Computed values

- cluster of 2 Mo atoms on the bare AlN(10-10) surface, adsorbed without reacting with the surface: r2SCAN+rVV10 (remark: this method missed its lab check) energy of the heaped or upright form less the flat-lying form 1.78 eV
- a 4-atom In cluster on Ru(0001), unreacted with the surface: r2SCAN+rVV10 (remark: this method missed its lab check; a larger cell may hold a lower, longer shape; the program warned about an electronic state) energy of the heaped or upright form less the flat-lying form 1.18 eV
- a 6-atom W cluster on Ir(111), unreacted with the surface: PBEsol (remark: the same calculation in r2SCAN+rVV10 missed its lab check; a larger cell may hold a lower, longer shape) energy of the heaped or upright form less the flat-lying form 0.82 eV
- 4-atom copper nucleus on the surface of monolayer MoSe2, adsorbed without reacting with the surface: rev-vdW-DF2 (remark: the same calculation in r2SCAN+rVV10 missed its lab check) energy of the heaped or upright form less the flat-lying form 0.01 eV
- Al_3 cluster on a 1T-PtSe2 monolayer, adsorbed without reacting with the surface: PBEsol (remark: the same calculation in r2SCAN+rVV10 missed its lab check; rests on an intact structure that is metastable against reacting with the surface; the flat form isn't level) energy of the heaped or upright form less the flat-lying form 0.02 eV
- nickel cluster (n = 4) on a bare monoclinic-phase HfO2(-111) substrate, adsorbed without reacting with the surface: PBEsol (remark: the same calculation in r2SCAN+rVV10 missed its lab check) energy of the heaped or upright form less the flat-lying form -0.28 eV
- cluster of 5 In atoms on the bare MgO(100) surface, adsorbed without reacting with the surface: rev-vdW-DF2 (remark: the same calculation in r2SCAN+rVV10 missed its lab check) energy of the heaped or upright form less the flat-lying form 0.10 eV
- Ir_6 cluster on uncovered β-Si3N4(0001), adsorbed without reacting with the surface: HSE06+D3(BJ)//r2SCAN+rVV10 (remark: the same calculation in r2SCAN+rVV10 missed its lab check; the surface is metastable, as it has a lower form) energy of the heaped or upright form less the flat-lying form 0.88 eV
- a 6-atom Ag cluster on Si(111), with one H on each top Si atom, unreacted with the surface: rev-vdW-DF2 (remark: the same calculation in r2SCAN+rVV10 missed its lab check; a larger cell may hold a lower, longer shape; rests on an intact structure that is metastable against reacting with the surface) energy of the heaped or upright form less the flat-lying form 0.00 eV
- cluster of 6 Cu atoms on Cu(100), adsorbed without reacting with the surface: RPBE (remark: the same calculation in r2SCAN+rVV10 missed its lab check; a larger cell may hold a lower, longer shape) energy of the heaped or upright form less the flat-lying form 0.54 eV
- a 3-atom Ta cluster on TiN(111), with a full layer of O in the places of the next N, unreacted with the surface: RPBE (remark: the same calculation in r2SCAN+rVV10 missed its lab check; rests on an intact structure that is metastable against reacting with the surface; an idealized termination) energy of the heaped or upright form less the flat-lying form 0.14 eV
- Rh_3/α-Al2O3(0001) (clean surface), adsorbed without reacting with the surface: rev-vdW-DF2 (remark: the same calculation in r2SCAN+rVV10 missed its lab check; the flat form isn't level) energy of the heaped or upright form less the flat-lying form -0.02 eV
- Ti_4 cluster adsorbed on Ta(110), adsorbed without reacting with the surface: r2SCAN+rVV10 (remark: this method missed its lab check; its magnetic state differs between methods) energy of the heaped or upright form less the flat-lying form 2.61 eV
- 4-atom platinum cluster supported on the bare (10-10) surface of wurtzite ZnO, adsorbed without reacting with the surface: rev-vdW-DF2 (remark: the same calculation in r2SCAN+rVV10 missed its lab check; rests on an intact structure that is metastable against reacting with the surface; the flat form isn't level) energy of the heaped or upright form less the flat-lying form 0.05 eV
- a 5-atom Co cluster on Co(0001), unreacted with the surface: r2SCAN+rVV10 (remark: this method missed its lab check) energy of the heaped or upright form less the flat-lying form 0.84 eV
- cluster of 4 Ta atoms on the bare GaN(10-10) surface, adsorbed without reacting with the surface: PBEsol (remark: the same calculation in r2SCAN+rVV10 missed its lab check; rests on an intact structure that is metastable against reacting with the surface; the flat form isn't level) energy of the heaped or upright form less the flat-lying form 1.71 eV